First-principles data

We ran HSE06-D3(BJ)//r2SCAN+rVV10 on the etch step (*O)SiF3 + HF(g) + H2O(g) → *OH + H2O(g) + SiF4(g) (HF breaking the last Si-O back bond, with H2O as the proton's relay; once the site has reacted with 1 HF) on amorphous SiO2 with 4.1 F per nm² (at the Si that starts bonded to F at 1.56, F at 1.57, F at 1.57 and O at 1.61 Å, whose 1.61 Å bond breaks, 1.45 nm² cell) (remark: one edge is a state of the slab's back; one patch of a glass that a learned potential made; one site of one small amorphous model; the saddle may be that of another motion; the surface is metastable, as it has a lower form) and found that its calculated gap of the thin slab with its surface states (at the transition state) is 7.56 eV.
When In-site Cd in ordered In$_{0.75}$Al$_{0.25}$As (space group P-43m) (ordered alloy) is calculated with HSE06 (remark: not checked against measurements), the highest stable charge is 0.00 e and the lowest stable charge is -1 e.
When Zn substituting for one Ti atom at a depth of 1.1 Å in Si/Ti-terminated Ti$_5$Si$_3$(0001) (Zn does not stay on-site when relaxed) is calculated with r2SCAN+rVV10 on rescaled rev-vdW-DF2 geometries (remark: the same calculation in rev-vdW-DF2 missed its lab check on pure metals; the slab may have a lower magnetic state), the substitution energy (Zn taken from solid Zn, Ti returned to solid Ti) is 1.81 eV and the segregation energy (from the like site 3.8 Å deep, negative if this site is favored) is 0.15 eV.
When the transfer of one iodine atom from AlI$_3$* to the surface, leaving AlI$_2$*, on CoAl(110) (Al/Co-terminated, 6.6 preadsorbed CO/nm²) (0.91 nm² of surface per periodic cell) is calculated with RPBE//rev-vdW-DF2 (remark: the saddle has no imaginary mode on a rigid slab; the layer rearranges into a higher form than its reference, and a lower one may exist), the energy of the transition state relative to the gas-phase reactant is 1.41 eV.
We ran r2SCAN on an In atom (bonded to 6 O; 3.97 Å from the defect) at an O vacancy (charge +2; the missing O was bonded to 2 Ga and 2 Zn; nearest metals Ga at 2.1 Å, Zn at 2.2 Å, Zn at 2.5 Å, Ga at 2.6 Å and Ga at 3.4 Å) in amorphous In-Ga-Zn-O (In:Ga:Zn = 1:2:1) (remark: not checked against measurements; a learned potential made the glass; without the cell's charged background, about 0.2 eV higher per unit of positive charge; with the core hole its sign may differ) and found that its initial-state In 1s binding-energy shift (relative to its element's mean in the defect-free film) is -0.11 eV and its initial-state In 1s binding-energy shift (relative to the same atom without the defect) is 0.17 eV.
We ran r2SCAN on an O vacancy holding one H (charge 0; with one electron trapped on metals) in InGaZnO$_4$ with an amorphous structure (remark: not checked against measurements; a learned potential made the glass; such forms are almost never the stable ones; most sites may ionize in a larger cell; some sites aren't minima in HSE06; some sites ionize in HSE06; some sites have a separate and much higher structure than the next lower charge's) and found that its standard deviation of the whole ESR pattern from In, Ga and H hyperfine splittings (mean over 34 sites) is 314.1 mT, its standard deviation of the whole ESR pattern from In, Ga and H hyperfine splittings (lowest of 34 sites) is 9.8 mT, its standard deviation of the whole ESR pattern from In, Ga and H hyperfine splittings (highest of 34 sites) is 789.6 mT and its scatter (1σ) of the standard deviation of the whole ESR pattern from In, Ga and H hyperfine splittings (over 34 sites) is 232.1 mT.
When the reaction SiH2Cl* → SiH2* + Cl* (decomposition of an adsorbed fragment; the group's Cl moves to a surface Si atom that is three or more bonds from its site, and its Si atom bonds to a surface Si atom that is two bonds from its site) at the two atoms of one dimer (Si-SiH2Cl and Si-Cl) on otherwise bare Si(001)-(2×1) with one P atom immediately beneath the site (cell cross-section 2.36 nm² parallel to the surface) is calculated with transition-state theory on rev-vdW-DF2//r2SCAN+rVV10 (remark: r2SCAN+rVV10 missed its lab check on barriers; the reference surface relaxed to a lower form), the log10 of the rate constant of crossing the barrier in s⁻¹ (from the start of the path, 400 °C) is 10.6, the log10 of the rate constant of crossing the barrier in s⁻¹ (from the start of the path, 600 °C) is 10.9, the log10 of the rate constant of crossing the barrier in s⁻¹ (from the start of the path, 800 °C) is 11.1 and the log10 of the rate constant of crossing the barrier in s⁻¹ (from the start of the path, 1000 °C) is 11.2.
We ran PBEsol on HSE06 geometries on C on O's site next to Sc on Hf's site in HfZrO4 (space group Pc) (polar orthorhombic phase, Hf and Zr in alternate (001) planes, charge 0, spin 1/2, on the O site with 2 Hf and 1 Zr at a mean 2.11 Å, about C1 symmetry, nucleus: O with 2 Hf at 2.10 to 2.22 Å and 2 Zr at 2.12 to 2.34 Å, 4.64 Å from the atom with the most spin) (remark: this charge is never the stable one) and found that its isotropic ¹⁷O hyperfine coupling a is -6.75 MHz, its axial ¹⁷O hyperfine coupling b (A∥ = a + 2b) is -1.59 MHz, its quadrupole coupling eQVzz/h of ¹⁷O is -1.30 MHz and its net spin on the atom (in its Voronoi cell) is 0.011 electrons.
We ran rev-vdW-DF2 on the reaction N2H4* → 2 NH2* on Rh(111) precovered with 1.9 (Cp) per nm² (1.57 nm² cell) (remark: this method missed its lab check on clean surfaces' barriers; any barrier to entering the layer is left out) and found that its energy of the transition state relative to the gas-phase reactant is -0.80 eV.
We ran HSE06 ΔSCF on r2SCAN+rVV10 geometries on a surface O atom (bonded to 3 Hf, and to Zr of the adsorbate; 0.9 Å below the adsorbate-free surface's top heavy atom) beside the adsorbed product of the step ZrCl4 → ZrCl3* + Cl* on clean monoclinic HfO$_2$(-111) slab (adsorbed at an areal density of 0.76/nm²) (remark: its lab check passed, but had no case like this; the product may have lower forms) and found that its core-level O 1s binding energy (from the vacuum level of the adsorbate-free surface, calibrated to one measured line) is 535.81 eV and its core-level O 1s binding-energy shift (relative to the substrate's own line) is 0.33 eV.
We ran rev-vdW-DF2//r2SCAN+rVV10 on Cu$_2$O(111), initially unterminated, after 4.8 O/nm² were exchanged for 2 Cl each (simulation cell with a 1.24 nm² cross-section parallel to the surface) (remark: a rebuilt layer, which a real surface needn't reach) and found that its shift of the vacuum level from the unmodified surface (against the potential deep in the slab) is 0.61 eV.
When the reaction OH(surface) + 1/2 F2(g) → F(surface) + 1/2 O2(g) + 1/2 H2(g) on Si(111) surface with every top-layer Si capped by one OH, after 5.2 OH per nm² are exchanged for F (simulation cell with a 1.15 nm² cross-section parallel to the surface) is calculated with RPBE//r2SCAN+rVV10 (remark: r2SCAN+rVV10 missed its lab check on metals), the mean reaction energy (from zero up to this coverage) is -0.71 eV.
When the first transition state in the aqueous cleavage of the Ti-N bond of Ti(OH)3-NH2 (a cluster model of the oxidised surface of a nitride of Ti) by HO2⁻ (keeping its O-O bond) (3 further explicit waters, etchant at 1 mol/L, a path on which the metal first binds the new group; at this point: Ti-O forms and 2 H transfers) is calculated with ωB97M-V/SMD//B3LYP-D4, the Ti-N Wiberg bond order (bond to the leaving group) is 0.33, the intrinsic atomic orbital charge on the central Ti is 1.36 e, the intrinsic atomic orbital charge on the leaving N is -0.79 e and the Ti-O Wiberg bond order (forming bond) is 0.15.
We ran harmonic transition-state theory on rev-vdW-DF2 on the dissociation of Al(CH$_3$)$_2$Cl* into Al(CH$_3$)Cl* and CH$_3$* on the Al/Sc-terminated Al$_3$Sc(111) surface precovered with 10.3 Sc atoms per nm² (1.16 nm² of surface per periodic cell) (remark: this method missed its lab check on clean surfaces' barriers; the barrier may be too high, as the path starts above the reactants' lowest state; may be too fast, as any rise to the separated fragments isn't counted) and found that its log10 of the reaction probability per collision from the gas (300 °C) is 0.0.
When the short-circuited Rh/PbTiO$_3$/Rh heterostructure (tetragonal P4mm film, all layers (001)-oriented) (16 cation planes, lower termination TiO$_2$, upper termination PbO, face-centered cubic Rh epitaxially strained to the film, no intermixing, single domain) is calculated with spin-polarized r2SCAN+rVV10 on geometries relaxed without spin (remark: not checked against measurements), the energy difference between the polarities (polarized up minus down) is -0.87 J/m².
We ran RPBE//r2SCAN+rVV10 on the reaction In(CH3)3(g) → In(CH3)2* + CH3* (dissociative adsorption) at two bonded surface atoms (bare Ge and bare Ge) on Ge(110) surface with its remaining dangling bonds terminated by H (cell cross-section 1.36 nm² parallel to the surface) (remark: r2SCAN+rVV10 missed its lab check on barriers) and found that its activation barrier (from the adsorbed state) is 0.26 eV, its transition-state energy (relative to the separated reactants) is 0.40 eV, its reverse barrier is 1.59 eV and its overall barrier (largest rise from any state to a later one) is 0.40 eV.
We ran HSE06 on Hf on Ga's site next to interstitial O in beta-Ga2O3 (space group C2/m) (charge 0, spin 1/2, on the Ga site with 6 O at a mean 2.00 Å, about C1 symmetry, nucleus: O with 1 Ga at 2.00 Å, 2 O at 2.05 to 2.20 Å and 1 Hf at 2.08 Å, part of the defect and with the most spin) (remark: this charge is never the stable one) and found that its isotropic ¹⁷O hyperfine coupling a is -37.0 MHz, its axial ¹⁷O hyperfine coupling b (A∥ = a + 2b) is -107 MHz, its quadrupole coupling eQVzz/h of ¹⁷O is -8.82 MHz, its field-gradient asymmetry η is 0.38, its net spin on the atom (in its Voronoi cell) is 0.633 electrons and its net s spin on the atom (in its PAW sphere) is 0.009 electrons.
We ran r2SCAN+rVV10 on the reaction O(surface) + 1/2 S2(g) → S(surface) + 1/2 O2(g) on initially bare rutile SnO2(110), after replacing 4.7 O per nm² by S (simulation cell with a 1.29 nm² cross-section parallel to the surface) (remark: not checked against measurements; sensitive to the slab's thickness) and found that its mean reaction energy (from zero up to this coverage) is 1.13 eV.
When the aqueous cleavage of the Ge-Si bond of GeH2-Si on an edge of a ten-atom cage cut from silicon and capped with H, as on a (100) face, with Si elsewhere (a cluster model of SiGe) by OH⁻ (with 3 extra water molecules treated explicitly, 1 mol L⁻¹ etchant, direct pathway involving no adduct) is calculated with ωB97M-V/SMD//B3LYP-D4 (remark: this method missed its lab check), the Gibbs energy of the reactant complex relative to the separated reactants (25 °C) is 30.1 kJ/mol, the Gibbs energy of the intermediate relative to the separated reactants (with the bond broken and a new group on the center, 25 °C) is 82.5 kJ/mol, the Gibbs energy of the second transition state relative to the separated reactants (H transfer, 25 °C) is 116.3 kJ/mol and the Gibbs energy of the product complex relative to the separated reactants (25 °C) is 46.7 kJ/mol.
When the gas-phase protolysis GaFI2 + HI → GaI3 + HF is calculated with PBE0-D3(BJ)//ωB97X-D3(BJ), the reaction enthalpy at 298 K is -49.7 kJ/mol.
We ran HSE06 on an O vacancy with added H near the Al$_2$O$_3$/Ge(001) interface (d = 0.4 Å from interface 1 (upper Ge(001)/a-Al$_2$O$_3$ interface) into amorphous Al$_2$O$_3$) (remark: one site in one model; includes a wider rearrangement of the stack; its rebonding leaves an atom further out short of a bond; this method missed its lab check) and found that its transition level above valence band of Ge (+1/-1) is 0.64 eV.
We ran G0W0@ωB97X-D3(BJ)//ωB97X-D3(BJ) on gaseous ReOF5 (name: pentafluorooxorhenium) (remark: not checked against measurements) and found that its binding energy of occupied level 13 (counted from the highest, with levels of like energy grouped) is 38.5 eV.
When the gas-phase addition of N$_2$H$_4$ to Nb((CH$_3$)$_3$CN)(N(CH$_3$)$_2$)3 to give Nb((CH$_3$)$_3$CNH)(N(CH$_3$)$_2$)3(NH$_2$NH) (with N$_2$H$_4$ as the second reactant) is calculated with ωB97M-V//ωB97X-D3(BJ) (remark: not checked against measurements), the activation enthalpy at 298 K (from separated reactants, singlet path) is 70.4 kJ/mol.
When BeCu (space group Pm-3m) (pure shear stress on the (112) plane in the [-1-11] direction) is calculated with RPBE (remark: the same calculation in r2SCAN missed its lab check; the structure may change to another form before the highest stress), the ideal shear strength (first peak of the true stress) is 4.20 GPa.